Ti2NbVN4 (space group C2/m), +3.6% biaxial strain in the (001) plane, other dimensions held by PBEsol => average nearest-neighbor distance 2.080 Å, shortest Ti–X distance (X in the first shell) 2.033 Å, longest Ti bond length in the first coordination shell 2.223 Å
Pb7S5Te2 (space group C2/m), +1.5% uniaxial strain along [010], other dimensions held by PBEsol => average nearest-neighbor distance 2.969 Å, shortest S–X distance (X in the first shell) 2.910 Å, longest S bond length in the first coordination shell 3.074 Å
LiAg2Ge (space group Fm-3m), on the lattice of LiPd2Ge by PBEsol => average nearest-neighbor distance 2.597 Å, mean distance between the silver site and the 8 closest atoms 2.597 Å
Y4InN5 (space group Immm), on the lattice of Sc4InN5 by PBEsol => average nearest-neighbor distance 2.244 Å, mean distance between the yttrium site and the 6 closest atoms 2.258 Å
YScInN3 (space group C2/m), +1.5% shear strain between [010] and [001] by r²SCAN => average nearest-neighbor distance 2.287 Å, shortest Sc–X distance (X in the first shell) 2.249 Å, longest Sc bond length in the first coordination shell 2.377 Å
Pt3Cu2Hg3 (space group P4mm), +1% biaxial strain in the (001) plane, other dimensions held by PBEsol => average nearest-neighbor distance 2.726 Å, shortest Hg–X distance (X in the first shell) 2.817 Å, longest Hg bond length in the first coordination shell 3.178 Å
ReSSe, two-dimensional (2D) nanosheet by PBEsol => average nearest-neighbor distance 2.433 Å, out-of-plane distance between the outermost atoms 3.441 Å, lattice constant a 3.071 Å, mean distance between the rhenium site and the 6 closest atoms 2.474 Å
Li2Mn3GaO8 (space group R-3m), +1.5% shear strain between [11-20] and [0001] by r²SCAN => average nearest-neighbor distance 1.920 Å, shortest O–X distance (X in the first shell) 1.908 Å, longest O bond length in the first coordination shell 2.014 Å
Sn5Ge3Si4 (space group P3m1), -4.5% uniaxial strain along [1-100], other dimensions held by PBEsol => average nearest-neighbor distance 2.485 Å, shortest Ge–X distance (X in the first shell) 2.415 Å, longest Ge bond length in the first coordination shell 2.628 Å
PbSnNF, two-dimensional (2D) nanosheet, +2.4% biaxial strain in its plane by PBEsol => average nearest-neighbor distance 2.302 Å, out-of-plane distance between the outermost atoms 2.446 Å, shortest Pb–X distance (X in the first shell) 2.396 Å, longest Pb bond length in the first coordination shell 2.417 Å
Fe3Ag3Ga2 (space group Pmmm), +2.25% shear strain between [010] and [001] by PBE => average nearest-neighbor distance 2.654 Å, shortest Ga–X distance (X in the first shell) 2.588 Å, longest Ga bond length in the first coordination shell 2.951 Å
Ti2CrN3 (space group P-3m1), +6.75% shear strain between [1-100] and [0001] by r²SCAN => average nearest-neighbor distance 2.068 Å, shortest Ti–X distance (X in the first shell) 2.083 Å, longest Ti bond length in the first coordination shell 2.231 Å